(11-20)-oriented trigonal Sr₆Pt₂Au surface [P-31m, No. 162], slab thickness = 11.1 Å | SOGGA (remark: doubtful) | near-Fermi-level density of states (DOS, window half-width ≈ 0.2 eV): 0.558 states/eV per atom
Pt2Cu5Ge [Pbam], (100) surface, 5.2 Å film | r²SCAN (remark: doubtful) | near-Fermi-level density of states (DOS, window half-width ≈ 0.2 eV): 0.362 states/eV per atom
SrPd₅Bi₂, (001)-cut slab, slab thickness of about 12 Å, surface indexed in the ordered cell | HSE | near-Fermi-level density of states (DOS, window half-width ≈ 0.2 eV): 0.406 states/eV per atom
Co2PtNi2 [C2/m], (001) surface, 8.1 Å film | r²SCAN | near-Fermi-level density of states (DOS, window half-width ≈ 0.2 eV): 0.950 states/eV per atom | electron spin polarization in an energy window around E_F: -70.23 % | largest single-site spin moment (m_max): 2.126 μ_B
hexagonal YCoGa [P-62m, No. 189] | HSE | near-Fermi-level density of states (DOS, window half-width ≈ 0.2 eV): 0.560 states/eV per atom
(001)-oriented tetragonal Y₅AuTe₄ surface [I4/m, No. 87], slab thickness = 6.1 Å | rMS-RPBEl (remark: doubtful) | near-Fermi-level density of states (DOS, window half-width ≈ 0.2 eV): 0.619 states/eV per atom
(10-10)-oriented trigonal Ru₂IrO₆ surface [P-3m1, No. 164], slab thickness = 11.9 Å | r²SCAN | near-Fermi-level density of states (DOS, window half-width ≈ 0.2 eV): 0.365 states/eV per atom
(100)-oriented tetragonal Ta₃Ni₄ surface [I4/mmm, No. 139], slab thickness = 6.3 Å | r2SCAN+rVV10 | near-Fermi-level density of states (DOS, window half-width ≈ 0.2 eV): 0.953 states/eV per atom
trigonal LaAu₂AgAl₂ [P-3m1, No. 164] | r2SCAN+SOC | near-Fermi-level density of states (DOS, window half-width ≈ 0.2 eV): 0.460 states/eV per atom
(110)-oriented tetragonal Au₅AgZn₄ surface [P4/mmm, No. 123], slab thickness = 8.6 Å | r²SCAN | near-Fermi-level density of states (DOS, window half-width ≈ 0.2 eV): 0.276 states/eV per atom
Cu3In [I4/mmm], (100) surface, 5.7 Å film | BEEF-vdW (remark: doubtful) | near-Fermi-level density of states (DOS, window half-width ≈ 0.2 eV): 0.333 states/eV per atom
RuPtNi2Al4 [P4mm], (110) surface, 10.6 Å film | optB86b-vdW | near-Fermi-level density of states (DOS, window half-width ≈ 0.2 eV): 0.448 states/eV per atom
hexagonal LaIrAl [P-62m, No. 189] | GGA-PBEsol | near-Fermi-level density of states (DOS, window half-width ≈ 0.2 eV): 0.715 states/eV per atom | modulus of rigidity (Hill average): 35.93 GPa | E_VRH: 97.34 GPa | stiffness matrix element C11: 140.1 GPa | stiffness matrix element C12: 79.80 GPa | stiffness matrix element C13: 101.6 GPa
Sr2O5I [C2], (100) surface, 9.1 Å film | vdW-DF-cx | near-Fermi-level density of states (DOS, window half-width ≈ 0.2 eV): 0.562 states/eV per atom
(10-10)-oriented hexagonal TiCu₃Al₂ surface [P6₃/mmc, No. 194], slab thickness = 3.5 Å | r²SCAN | near-Fermi-level density of states (DOS, window half-width ≈ 0.2 eV): 0.735 states/eV per atom
trigonal RuIr [P-3m1, No. 164] | r2SCAN+rVV10 | near-Fermi-level density of states (DOS, window half-width ≈ 0.2 eV): 0.844 states/eV per atom | Fermi velocity averaged over the Fermi surface: 5.380 10⁵ m/s
Ba2SrReO6 [C2/m], (010) surface, 6.0 Å film | r²SCAN (remark: doubtful: the average over energy may be far from the value at the Fermi level itself, and can even change the other way) | near-Fermi-level density of states (DOS, window half-width ≈ 0.2 eV): 0.563 states/eV per atom
(110)-oriented cubic Y₂IrNi surface [Fm-3m, No. 225], slab thickness = 11.9 Å | LDA | near-Fermi-level density of states (DOS, window half-width ≈ 0.2 eV): 0.582 states/eV per atom
Au2Cu3 [I4/mmm], (101) surface, 9.0 Å film | r²SCAN | near-Fermi-level density of states (DOS, window half-width ≈ 0.2 eV): 0.271 states/eV per atom
(10-10)-oriented hexagonal Mg₃Ir₂RhGa₃ surface [P-62m, No. 189], slab thickness = 6.3 Å | LDA | near-Fermi-level density of states (DOS, window half-width ≈ 0.2 eV): 0.391 states/eV per atom
(100)-oriented orthorhombic LuAu₃ surface [Pmmn, No. 59], slab thickness = 4.9 Å | BEEF-vdW | near-Fermi-level density of states (DOS, window half-width ≈ 0.2 eV): 0.330 states/eV per atom
(10-10)-oriented hexagonal Cu₅In surface [P-62m, No. 189], slab thickness = 7.9 Å | r2SCAN+D3(BJ)-ATM | near-Fermi-level density of states (DOS, window half-width ≈ 0.2 eV): 0.350 states/eV per atom
Mn4GaAl [Cmmm], (100) surface, 7.8 Å film | HISS | near-Fermi-level density of states (DOS, window half-width ≈ 0.2 eV): 0.291 states/eV per atom | largest single-site spin moment (m_max): 4.005 μ_B
rhombohedral ordered Ag₃In₀.₅Al₀.₅ [R-3, No. 148] | LDA | near-Fermi-level density of states (DOS, window half-width ≈ 0.2 eV): 0.238 states/eV per atom